| compound | space group | system | method | result |
|---|---|---|---|---|
| HgCd5Se3Te3 | No. 156 | S-on-Se substitution (site 1 of 3), 1/9 substitution | TPSSh | computed widest gap near the Fermi level 0.587 eV; computed gap between filled and empty levels 0.587 eV |
| Sr3Pd2Sn3 | C2/m | (010) surface, 4.7 Å film | HSE12s | computed band gap 0.00 eV |